Simulation summary

Compound & Symmetry & Functional & Theoretical bandgap energy [eV] \\
\hline
Ca$_2$Bi$_2$(PO$_4$)$_3$Cl & No. 1 & hybrid DFT (HSE06) & 4.69 \\